GeTi3O8 (Pmmm) was studied in r²SCAN, where its formation energy equals -3.0 eV per atom.
Within PBE, K<sub>2</sub>Sn<sub>2</sub>AsSb (P3m1) (+1% strain applied along the [1-100] axis) is found to have a lattice constant a of 4.361 Å, a lattice constant c of 13.01 Å, a density of 3.995 g/cm³, a mean distance to the nearest neighbour of 3.061 Å, a shortest distance from Sn to its first shell of neighbours of 2.812 Å and a longest distance from Sn to its first shell of neighbours of 2.915 Å.
Within PBE, Zr<sub>2</sub>Ni<sub>2</sub>GeSi<sub>3</sub> (Pm) is found to have a mean distance from the Zr site to its 12 nearest neighbours of 2.935 Å.
Ba<sub>3</sub>Sn<sub>2</sub> (P4<sub>3</sub>2<sub>1</sub>2) (+0.5% strain applied along the [001] axis) was studied in PBEsol, where its calculated smallest direct gap equals 0.576 eV.